Simulation summary

* RhPtZn4 (C2/m): r2SCAN meta-GGA free-carrier plasma frequency 6.58 eV, square root of the mean-square Fermi velocity 9.02 ×10⁵ m/s, ρλ 10.7 ×10⁻¹⁶ Ω m², plasma frequency along the direction where it is lowest 4.87 eV, ħω_p (max) 7.58 eV, ρλ along the most favorable axis 8.49 ×10⁻¹⁶ Ω m²
* LiRhH3 (Pm-3m): r2SCAN meta-GGA free-carrier plasma frequency 6.58 eV, square root of the mean-square Fermi velocity 10.2 ×10⁵ m/s, ρλ 11.6 ×10⁻¹⁶ Ω m²
* La3Cu4Ga2 (C2/m): r2SCAN meta-GGA free-carrier plasma frequency 3.26 eV, square root of the mean-square Fermi velocity 3.34 ×10⁵ m/s, ρλ 16.8 ×10⁻¹⁶ Ω m², plasma frequency along the direction where it is lowest 2.84 eV, ħω_p (max) 3.59 eV, ρλ along the most favorable axis 15.1 ×10⁻¹⁶ Ω m²
* Zr3Pd2Al4 (C2/m): r2SCAN meta-GGA free-carrier plasma frequency 2.96 eV, square root of the mean-square Fermi velocity 3.01 ×10⁵ m/s, ρλ 18.1 ×10⁻¹⁶ Ω m², plasma frequency along the direction where it is lowest 2.53 eV, ħω_p (max) 3.53 eV, ρλ along the most favorable axis 12.9 ×10⁻¹⁶ Ω m²
* Ba2CrN3 (Cmcm): r2SCAN meta-GGA free-carrier plasma frequency 1.45 eV, square root of the mean-square Fermi velocity 2.17 ×10⁵ m/s, ρλ 56.9 ×10⁻¹⁶ Ω m², plasma frequency along the direction where it is lowest 1.09 eV, ħω_p (max) 1.75 eV, ρλ along the most favorable axis 46.9 ×10⁻¹⁶ Ω m²
* NiRhAuSn (F-43m): r2SCAN meta-GGA free-carrier plasma frequency 5.75 eV, square root of the mean-square Fermi velocity 5.49 ×10⁵ m/s, ρλ 8.84 ×10⁻¹⁶ Ω m²
* Sr2PdCu2 (C2/m): r2SCAN meta-GGA free-carrier plasma frequency 3.33 eV, square root of the mean-square Fermi velocity 5.06 ×10⁵ m/s, ρλ 24.2 ×10⁻¹⁶ Ω m², plasma frequency along the direction where it is lowest 2.93 eV, ħω_p (max) 3.84 eV, ρλ along the most favorable axis 18.0 ×10⁻¹⁶ Ω m²
* LaYRu4P4 (P4/mmm): r2SCAN meta-GGA free-carrier plasma frequency 4.15 eV, square root of the mean-square Fermi velocity 5.49 ×10⁵ m/s, ρλ 16.5 ×10⁻¹⁶ Ω m², plasma frequency along the direction where it is lowest 3.83 eV, ħω_p (max) 4.72 eV, ρλ along the most favorable axis 12.7 ×10⁻¹⁶ Ω m²
* NbSi (Pnma): r2SCAN meta-GGA free-carrier plasma frequency 4.89 eV, square root of the mean-square Fermi velocity 5.06 ×10⁵ m/s, ρλ 11.2 ×10⁻¹⁶ Ω m², plasma frequency along the direction where it is lowest 4.19 eV, ħω_p (max) 5.84 eV, ρλ along the most favorable axis 7.58 ×10⁻¹⁶ Ω m²
* Sr2Pd3Ga9 (C2/c): r2SCAN meta-GGA free-carrier plasma frequency 3.31 eV, square root of the mean-square Fermi velocity 6.41 ×10⁵ m/s, ρλ 30.4 ×10⁻¹⁶ Ω m², plasma frequency along the direction where it is lowest 2.72 eV, ħω_p (max) 3.59 eV, ρλ along the most favorable axis 26.0 ×10⁻¹⁶ Ω m²
* Ba2PdGa4Ge3 (P-4m2): r2SCAN meta-GGA free-carrier plasma frequency 2.94 eV, square root of the mean-square Fermi velocity 4.76 ×10⁵ m/s, ρλ 31.0 ×10⁻¹⁶ Ω m², plasma frequency along the direction where it is lowest 1.52 eV, ħω_p (max) 3.44 eV, ρλ along the most favorable axis 23.6 ×10⁻¹⁶ Ω m²
* ThOs2Ge2 (I4/mmm): r2SCAN meta-GGA free-carrier plasma frequency 4.17 eV, square root of the mean-square Fermi velocity 4.93 ×10⁵ m/s, ρλ 15.2 ×10⁻¹⁶ Ω m², plasma frequency along the direction where it is lowest 3.19 eV, ħω_p (max) 5.64 eV, ρλ along the most favorable axis 8.99 ×10⁻¹⁶ Ω m²